Co3Fe5 [No. 139] | MACE-MPA-0 (machine-learned potential) | single-crystal elastic constant C44 139.8 GPa | ν_H 0.283 | longitudinal acoustic velocity (polycrystalline average) 6.677 km/s | transverse sound velocity v_t of the polycrystalline aggregate 3.671 km/s | θ_D^el 536.5 K
ordered Mg0.375Zn0.625S0.75Se0.25 [No. 156] | PET-MAD-S 1.6 (machine-learned potential) | single-crystal elastic constant C44 21.01 GPa | ν_H 0.318 | longitudinal acoustic velocity (polycrystalline average) 5.237 km/s | transverse sound velocity v_t of the polycrystalline aggregate 2.704 km/s | θ_D^el 324.1 K
Al5NiTi4 [No. 123] | PET-OMat-S (machine-learned potential) | single-crystal elastic constant C44 115.6 GPa | ν_H 0.253 | longitudinal acoustic velocity (polycrystalline average) 7.046 km/s | transverse sound velocity v_t of the polycrystalline aggregate 4.050 km/s | θ_D^el 538.8 K
Cu3Co4 [No. 139] | EAM (force field) | single-crystal elastic constant C44 89.38 GPa | ν_H 0.318 | longitudinal acoustic velocity (polycrystalline average) 5.004 km/s | transverse sound velocity v_t of the polycrystalline aggregate 2.584 km/s | θ_D^el 382.2 K
ordered In0.5Ga0.5Sb [No. 115] | DFT (PBEsol) | single-crystal elastic constant C44 16.99 GPa
Zr2Nb2CN3 [No. 166] | PET-MAD-S 1.6 (machine-learned potential) | single-crystal elastic constant C44 165.9 GPa | ν_H 0.271 | longitudinal acoustic velocity (polycrystalline average) 7.517 km/s | transverse sound velocity v_t of the polycrystalline aggregate 4.215 km/s | θ_D^el 615.4 K
Cu6NbTi2 [No. 191] | PET-MAD-S 1.6 (machine-learned potential) | single-crystal elastic constant C44 17.60 GPa | ν_H 0.353 | longitudinal acoustic velocity (polycrystalline average) 4.883 km/s | transverse sound velocity v_t of the polycrystalline aggregate 2.329 km/s | θ_D^el 329.7 K
CoRu7 [No. 187] | MACE-MPA-0 (machine-learned potential) | single-crystal elastic constant C44 163.1 GPa | ν_H 0.251 | longitudinal acoustic velocity (polycrystalline average) 7.018 km/s | transverse sound velocity v_t of the polycrystalline aggregate 4.047 km/s | θ_D^el 561.0 K
Sr4BaO5 [I4/m] | MACE-MPA-0 (machine-learned potential) | single-crystal elastic constant C44 48.25 GPa | ν_H 0.242 | longitudinal acoustic velocity (polycrystalline average) 5.398 km/s | transverse sound velocity v_t of the polycrystalline aggregate 3.150 km/s | θ_D^el 393.9 K
GaCdNb4C2 [No. 187] | PET-MAD-S 1.6 (machine-learned potential) | single-crystal elastic constant C44 95.49 GPa | ν_H 0.276 | longitudinal acoustic velocity (polycrystalline average) 6.027 km/s | transverse sound velocity v_t of the polycrystalline aggregate 3.352 km/s | θ_D^el 449.7 K
VZrSb [No. 139] | PET-MAD-S 1.6 (machine-learned potential) | single-crystal elastic constant C44 25.01 GPa | ν_H 0.370 | longitudinal acoustic velocity (polycrystalline average) 4.557 km/s | transverse sound velocity v_t of the polycrystalline aggregate 2.070 km/s | θ_D^el 258.2 K
Al3Rh [No. 194] | PET-MAD-S 1.6 (machine-learned potential) | single-crystal elastic constant C44 47.40 GPa | ν_H 0.311 | longitudinal acoustic velocity (polycrystalline average) 6.411 km/s | transverse sound velocity v_t of the polycrystalline aggregate 3.359 km/s | θ_D^el 451.4 K
SrTeWO6 [No. 143], on the lattice of BaTeWO6 | PET-OMat-S (machine-learned potential) | single-crystal elastic constant C44 12.46 GPa | ν_H 0.265 | longitudinal acoustic velocity (polycrystalline average) 3.479 km/s | transverse sound velocity v_t of the polycrystalline aggregate 1.968 km/s | θ_D^el 252.6 K
AlCa2AgTe4 [No. 121] | MACE-MPA-0 (machine-learned potential) | single-crystal elastic constant C44 7.89 GPa | ν_H 0.401 | longitudinal acoustic velocity (polycrystalline average) 3.248 km/s | transverse sound velocity v_t of the polycrystalline aggregate 1.322 km/s | θ_D^el 132.2 K
Rh2CoCuAl4 [R-3m] | PET-OMat-S (machine-learned potential) | single-crystal elastic constant C44 36.59 GPa | ν_H 0.404 | longitudinal acoustic velocity (polycrystalline average) 5.491 km/s | transverse sound velocity v_t of the polycrystalline aggregate 2.208 km/s | θ_D^el 316.1 K
SmZn2Ge2 [I4/mmm] | PET-OMat-S (machine-learned potential) (remark: doubtful: it relaxed to a cell whose proportions differ from the given one's by over 8%) | single-crystal elastic constant C44 4.05 GPa | ν_H 0.405
MoErN2 [No. 166] | MACE-MPA-0 (machine-learned potential) (remark: not the ground state) | single-crystal elastic constant C44 128.5 GPa | ν_H 0.277 | longitudinal acoustic velocity (polycrystalline average) 5.823 km/s | transverse sound velocity v_t of the polycrystalline aggregate 3.233 km/s | θ_D^el 470.8 K
lonsdaleite Ge | CHGNet 0.3.0 (machine-learned potential) | single-crystal elastic constant C44 4.29 GPa | ν_H 0.466 | H_V (empirical estimate) 0.555 GPa | longitudinal acoustic velocity (polycrystalline average) 3.359 km/s | transverse sound velocity v_t of the polycrystalline aggregate 0.853 km/s | θ_D^el 100.7 K [measured: Ge (Fd-3m): microindentation hardness 7.644 GPa, longitudinal speed of sound 5.41 km/s, transverse speed of sound 3.1 km/s (293 K), Debye temperature 360 K (approximate value); Ge (diamond, Fd-3m): Poisson's ratio 0.27 (300 K)]
CuMn4Nb5 [No. 123] | MACE-MPA-0 (machine-learned potential) | single-crystal elastic constant C44 56.28 GPa | ν_H 0.363 | longitudinal acoustic velocity (polycrystalline average) 5.587 km/s | transverse sound velocity v_t of the polycrystalline aggregate 2.589 km/s | θ_D^el 354.6 K
ZnCu2RuSc4 [No. 166] | MACE-MPA-0 (machine-learned potential) | single-crystal elastic constant C44 44.18 GPa | ν_H 0.281 | longitudinal acoustic velocity (polycrystalline average) 5.181 km/s | transverse sound velocity v_t of the polycrystalline aggregate 2.859 km/s | θ_D^el 365.8 K
La4Tl3 [R-3] | PET-MAD-S 1.6 (machine-learned potential) | single-crystal elastic constant C44 14.37 GPa | ν_H 0.357 | longitudinal acoustic velocity (polycrystalline average) 2.722 km/s | transverse sound velocity v_t of the polycrystalline aggregate 1.285 km/s | θ_D^el 136.5 K
Ni4IrPdGe2 [P-4m2] | SevenNet-l3i5 (machine-learned potential) | single-crystal elastic constant C44 51.91 GPa | ν_H 0.412 | longitudinal acoustic velocity (polycrystalline average) 4.505 km/s | transverse sound velocity v_t of the polycrystalline aggregate 1.743 km/s | θ_D^el 251.1 K
Os2Ni9As [P4/mmm] | PET-OMat-S (machine-learned potential) | single-crystal elastic constant C44 81.03 GPa | ν_H 0.363 | longitudinal acoustic velocity (polycrystalline average) 5.016 km/s | transverse sound velocity v_t of the polycrystalline aggregate 2.329 km/s | θ_D^el 344.0 K
Sn2MoNb5 [No. 115] | PET-OMat-S (machine-learned potential) | single-crystal elastic constant C44 48.77 GPa | ν_H 0.359 | longitudinal acoustic velocity (polycrystalline average) 5.019 km/s | transverse sound velocity v_t of the polycrystalline aggregate 2.353 km/s | θ_D^el 298.2 K